DFT results

[PBEsol] monoclinic Al1 Fe2 Ga1 H12 K2 in C2, biaxially strained by +1.5% in the (001) plane: electron band mass = 1.32 m₀
[HSE06] trigonal Hf1 S6 Se2 Zr3 in P3m1: electron band mass = 0.64 m₀
[HSE06] orthorhombic Ag1 K1 O2 in Pmmm, biaxially strained by -2% in the (001) plane: electron band mass = 0.71 m₀
[HSE06] monoclinic Al2 As1 Ga4 Sb5 in C2, biaxially strained by -0.5% in the (001) plane (remark: doubtful): electron band mass = 0.07 m₀
[PBEsol] tetragonal Hg2 Mg3 S5 in I-4m2, in the Mg3Hg2Se5 lattice: electron band mass = 0.15 m₀
[r2SCAN+D3(BJ)] orthorhombic C4H11NO2S in Pmn21: electron band mass = 0.98 m₀
[PBEsol+D3] rhombohedral Cs2 Hg1 Rb2 Sb2 in R-3m, +2% (0001) biaxial strain, out-of-plane dimension fixed: electron band mass = 0.27 m₀
[r2SCAN] rhombohedral Ga2 Hg3 O6 in R-3c: electron band mass = 0.78 m₀